Computed values

crystal, symmetry, functional, result
tetragonal Cs2CeS2Cl2, "I4/mmm, No. 139", r2SCAN+rVV10 shifted to the HSE06 gap, refractive index at long wavelengths 2.13; electronic permittivity 4.54; refractive index at 589 nm 2.12; birefringence at long wavelengths 0.442; birefringence at 589 nm 0.324; onset of direct absorption at 1 per μm 1.50 eV
orthorhombic Ca3PbS4 (calcium lead sulfide), "Pmmm, No. 47", r2SCAN shifted to the HSE06 gap, refractive index at long wavelengths 2.47; electronic permittivity 6.09; refractive index at 589 nm 2.68; birefringence at long wavelengths 0.204; birefringence at 589 nm 0.396; Abbe number 7.3
monoclinic Rb2CeCu2Se4 (rubidium cerium copper selenide), "C2/m, No. 12", r2SCAN+rVV10 shifted to the HSE06 gap, refractive index at long wavelengths 2.63; electronic permittivity 6.93; refractive index at 589 nm 3.00; birefringence at long wavelengths 0.575; birefringence at 589 nm 0.991; onset of direct absorption at 1 per μm 1.33 eV
tetragonal FrNaTe (francium sodium telluride), "P4/nmm, No. 129", r2SCAN shifted to the HSE06 gap + SOC, refractive index at long wavelengths 2.12; electronic permittivity 4.48; refractive index at 589 nm 2.29; birefringence at long wavelengths 0.010; birefringence at 589 nm 0.004; onset of direct absorption at 1 per μm 2.42 eV
monoclinic Rb2CdP2Se6, "P21/c, No. 14", r2SCAN+rVV10 shifted to the HSE06 gap, refractive index at long wavelengths 2.32; electronic permittivity 5.37; refractive index at 589 nm 2.46; birefringence at long wavelengths 0.179; birefringence at 589 nm 0.192; Abbe number 11
monoclinic Ca2PbCoCl8 (calcium lead cobalt chloride), "P2/m, No. 10", r2SCAN+U+rVV10 shifted to the HSE06 gap, refractive index at long wavelengths 1.82; electronic permittivity 3.31; refractive index at 589 nm 1.86; birefringence at long wavelengths 0.067; birefringence at 589 nm 0.074; Abbe number 32
tetragonal DyPaN2Se, "I4mm, No. 107", r2SCAN shifted to the HSE06 gap, refractive index at long wavelengths 2.87; electronic permittivity 8.25; refractive index at 589 nm 3.17; birefringence at long wavelengths 0.272; birefringence at 589 nm 0.363; onset of direct absorption at 1 per μm 2.66 eV
triclinic C10H11NTe, "P-1, No. 2", r2SCAN+rVV10 shifted to the HSE06 gap, refractive index at long wavelengths 1.87; electronic permittivity 3.48; refractive index at 589 nm 1.93; birefringence at long wavelengths 0.278; birefringence at 589 nm 0.335; Abbe number 17
monoclinic Tl3PmBi2S6 (thallium promethium bismuth sulfide), "C2/m, No. 12", r2SCAN+rVV10 shifted to the HSE06 gap, refractive index at long wavelengths 3.17; electronic permittivity 10.0; refractive index at 589 nm 3.84; birefringence at long wavelengths 0.032; birefringence at 589 nm 0.037; onset of direct absorption at 1 per μm 2.11 eV
monoclinic KTl3In2Cl6 (potassium thallium indium chloride), "C2/m, No. 12", r2SCAN+rVV10 shifted to the HSE06 gap, refractive index at long wavelengths 2.08; electronic permittivity 4.32; refractive index at 589 nm 2.20; birefringence at long wavelengths 0.005; birefringence at 589 nm 0.006; Abbe number 10
triclinic C6H7N5O4S, "P-1, No. 2", r2SCAN+rVV10 shifted to the HSE06 gap, refractive index at long wavelengths 1.73; electronic permittivity 2.98; refractive index at 589 nm 1.76; birefringence at long wavelengths 0.382; birefringence at 589 nm 0.426; Abbe number 27
V3WSe8, Cm, r2SCAN+rVV10 shifted to the HSE06 gap, refractive index at long wavelengths 3.92; electronic permittivity 15.4; refractive index at 589 nm 3.88; birefringence at long wavelengths 0.966; birefringence at 589 nm 0.698; onset of direct absorption at 1 per μm 0.81 eV
monoclinic Sr2MgMoO6 (strontium magnesium molybdenum oxide), "C2/m, No. 12", r2SCAN shifted to the HSE06 gap, refractive index at long wavelengths 2.16; electronic permittivity 4.67; refractive index at 589 nm 2.25; birefringence at long wavelengths 0.007; birefringence at 589 nm 0.006; Abbe number 16
trigonal Mg5O(OH)8, "P-3m1, No. 164", r2SCAN+rVV10 shifted to the HSE06 gap, refractive index at long wavelengths 1.58; electronic permittivity 2.48; refractive index at 589 nm 1.59; birefringence at long wavelengths 0.035; birefringence at 589 nm 0.033; Abbe number 69
C12H8N2O6S, Pmn21, r2SCAN+rVV10 shifted to the HSE06 gap, refractive index at long wavelengths 1.83; electronic permittivity 3.35; refractive index at 589 nm 1.89; birefringence at long wavelengths 0.086; birefringence at 589 nm 0.085; Abbe number 17
orthorhombic Ba5In4Te4S7, "Imm2, No. 44", r2SCAN+rVV10 shifted to the HSE06 gap, refractive index at long wavelengths 2.44; electronic permittivity 5.98; refractive index at 589 nm 2.68; birefringence at long wavelengths 0.141; birefringence at 589 nm 0.192; onset of direct absorption at 1 per μm 2.42 eV